First-principles data

* Pt2HfSe3Te3 (#8), tellurium-site chlorine (site 3 of 3), substitution level 1/12: r2SCAN+D3(BJ) (remark: doubtful: a label or description may not fit the structure that was computed) mean dopant–neighbour distance over the 3 closest atoms 2.764 angstrom
* TaZr4N4 (#87): rev-vdW-DF2 mean density of states in a window of roughly ±0.2 eV centred on EF 0.320 states/eV per atom
* NiPt3Fe2 (#123): SevenNet-l3i5 (machine-learned potential) enthalpy of formation -0.14 eV/atom
* La3PdAl3Si2 (P31m), neutral N interstitial, 27-atom cell: optB86b-vdW mean density of states in a window of roughly ±0.4 eV centred on EF 0.460 states/eV per atom
* SnPd2Y, (110)-oriented slab, about 7 Å thick, with nickel in place of the outermost palladium: HSE06 hybrid DFT calculated energy band gap 0.00 eV
* CoFeZr4 (#97), neutral iron vacancy, 24-atom host supercell, chemical potentials taken from the elemental phases: DFT (PBEsol) formation energy 1.70 eV
* Ga12PdGd4 (#229), gallium-site tin (9-fold site), substitution level 1/24: DFT (PBEsol) (remark: doubtful) substitution energy E_sub 0.28 eV
* Ba2HfTaO6 (Fm-3m), Rb substituting for Ba, 1 in 8: r2SCAN meta-GGA substitution energy E_sub 0.80 eV
* PdZr2H2, (100)-oriented slab, about 8 Å thick, with bromine in place of the outermost hydrogen: DFT (PBEsol) mean density of states in a window of roughly ±0.2 eV centred on EF 0.696 states/eV per atom
* Ag3AuSc2 (#99): HISS mean density of states in a window of roughly ±0.4 eV centred on EF 0.294 states/eV per atom
* MgAu2Ga (P63/mmc), In substituting for Ga, 1 in 8: r2SCAN meta-GGA substitution energy E_sub 0.16 eV
* VNbO5 (#31), niobium-site hafnium, dopant: Hf, 25%: MS-B86bl M_tot per cell 1 μ_B, maximum site-projected spin moment 0.671 μ_B
* CoFeCaC2 (#119), calcium-site zirconium, substitution level 1/5: HSE06 hybrid DFT substitution energy E_sub 0.72 eV
* Al2GaIn3P6 (#8), neutral phosphorus vacancy (site 2 of 6), 36-atom host supercell, chemical potentials taken from the elemental phases: OFR2 (remark: doubtful: it includes the strain energy of another functional's geometry) formation energy 3.30 eV
* D024 Pd3Ti, palladium-site arsenic (site 2 of 2), substitution level 1/36: r2SCAN meta-GGA cell parameter a 5.507 angstrom, lattice parameter c 9.036 angstrom, mean dopant–neighbour distance over the 12 closest atoms 2.777 angstrom, relative change in volume per atom 0.442 %
* YScTa2Ir4P4 (Pm): r2SCAN meta-GGA (remark: doubtful) hole effective mass (harmonic mean over directions) 0.702 m₀
* Ni2AuIn4, (10-11) film, about 7 Å thick (on the ordered crystal's own axes), with Ag for the outermost In: PBEsol+DMFT maximum PM-phase persistent d-shell moment 0.079 μ_B, instantaneous d-shell moment (maximum over sites) 0.947 μ_B, quasiparticle mass enhancement 1.189
* SnMgPAs (#9): SevenNet-0+D3(BJ) (machine-learned potential) (remark: without LO-TO splitting) highest Γ-point phonon frequency 353 cm-1
* TlHgRbCl6 (#149), (11-20)-oriented surface, slab thickness = 10.2 Å: r2SCAN meta-GGA calculated energy band gap 2.56 eV
* Hg2Pb2SeS3 (#156): DFT (PBEsol) volume per atom 26.8 Å³ per atom
* Ga4Al3P7 (Imm2), Pb substituting for Ga (site 2 of 2), 1 in 8: DFT (PBEsol) substitution energy E_sub 2.17 eV
* In3Pt2 (#164), (10-10)-oriented surface, slab thickness = 11.8 Å: r2SCAN meta-GGA E_vac − EF 4.61 eV
* InScGaN3 (#9): rSCAN (remark: doubtful: it includes the strain energy of another functional's geometry) enthalpy of formation -0.81 eV/atom
* 6R-TaS2 (#160), tantalum-site palladium (site 1 of 2), substitution level 1/8: rVV10 substitution energy E_sub 2.85 eV